With r2SCAN+rVV10, we obtain for the band of the scissor of CH2 bonded to two C (mixed with the bend of CH bonded to two C and Ru; 2 modes per cell) at the reacting site after the step Ru(chd)(CO)3 → Ru(chd)(CO)2* + CO (chd = 1,3-cyclohexadiene) on Q³ α-cristobalite SiO2(101) surface (4.9 SiOH nm⁻²) (1.6 nm² cell) (remark: not checked against measurements; the product may have lower forms) an infrared intensity (per cell, field normal to the surface) of 0.6 km/mol.
Calculations on the band of the antisymmetric C-H stretch of CH3 bonded to Mo and Si (2 modes per cell) at the reacting site before the step Cl* + SiMe3* → SiMe3Cl (earlier: SiMe3Cl dissociates at its bond to Cl) on clean Mo(110) (1.1 nm² cell) with DFT-PBEsol (remark: not checked against measurements) yield an infrared intensity (per cell, field normal to the surface) of 0.0 km/mol.
Calculations on the band of the O-H stretch of OH bonded to Ga and In (one mode per cell) at the reacting site before the step O-SiH2(NEt2)* + H2O → O-SiH2(OH)* + HNEt2 (earlier: SiH2(NEt2)2 binds at O-H and loses NEt2 as HNEt2) on InGaZnO4 (amorphous, surface OH: 6.9 nm⁻²) (1.2 nm² cell) with DFT-PBEsol (remark: not checked against measurements; one small patch, and a learned potential made the glass) yield an infrared intensity (per cell, field normal to the surface) of 13 km/mol.
Calculations on the band of the wag of NH2 bonded to Si (mixed with the motion of the slab's own bonds; 6 modes per cell) on β-Si3N4(10-10) with 4.5 NH2/nm² and 4.5 NH/nm² (1.3 nm² cell) with HSE06-D3(BJ) (remark: not checked against measurements; less sure, as it couples to atoms that were held) yield an infrared intensity (per cell, field normal to the surface) of 190 km/mol.
With r2SCAN+rVV10, we obtain for the band of the Si-H stretch of SiH bonded to Ge and two Si (one mode per cell) at the reacting site after the step BH3(g) → BH2* + H* (at two bonded surface atoms (bare Ge and bare Ge)) on otherwise H-saturated Si(110) surface (1.3 nm² cell) (remark: not checked against measurements; the product may have lower forms) an infrared intensity (per cell, field normal to the surface) of 7.8 km/mol.
Calculations on the band of the bend of CH bonded to two C (the 5th highest in wavenumber of 9 such; 2 modes per cell) at the reacting site after the step O-H* + SiPh(OMe)3 → O-SiPh(OMe)2* + MeOH on hydroxylated α-Al2O3(0001) surface with 15.3 bridging OH groups per nm² (1.4 nm² cell) with DFT-PBEsol (remark: not checked against measurements; the product may have lower forms; rough, from few k-points) yield an infrared intensity (per cell, summed over both in-plane directions) of 3.6 km/mol.
Calculations on the band of the antisymmetric Hf-N stretch of N bonded to two C and Hf (mixed with the rock of CH3 bonded to N; symmetric N-C stretch of CH3 bonded to N; 2 modes per cell) at the reacting site after the step Si-H* + Hf(NMe2)4 → Si-Hf(NMe2)3* + HNMe2 on Si0.5Ge0.5(100)-(2×1), with one H on each dimer atom (1.2 nm² cell) with DFT-PBEsol (remark: not checked against measurements; one random arrangement of the alloy; the product may have lower forms; rough, from few k-points) yield an infrared intensity (per cell, summed over both in-plane directions) of 80 km/mol.
With rev-vdW-DF2, we obtain for the band of the umbrella of CH3 bonded to C (4 modes per cell) at the reacting site after the step SiH3(NiPr2) → SiH3* + NiPr2* on clean Ru(0001) (1.0 nm² cell) (remark: not checked against measurements; the product may have lower forms) an infrared intensity (per cell, field normal to the surface) of 6.2 km/mol.